Q: What does HSE06+D3(BJ) give for BiInSb<sub>2</sub>Te<sub>6</sub> (No. 8)?
A: The theoretical minimum direct band gap is 0.907 eV.